Computed values

r2SCAN+rVV10 predicts that a top Sn atom (originally bonded to 5 O) carrying 4 CF3COO (the surface has 4 H on its O atoms) on bare (110) surface of rutile SnO$_{2}$ (cell area 1.29 nm²) (remark: a state may be metastable; crowded by its periodic images; sensitive to the slab's thickness) has an atomic charge of Sn from Bader analysis of 2.63 e, a Σq_Bader over the ligands of -2.84 e, a displacement of the Sn atom away from the surface of 2.05 angstrom, a minimum Sn-surface bond length of 2.16 angstrom and a number of remaining Sn–surface bonds of 3.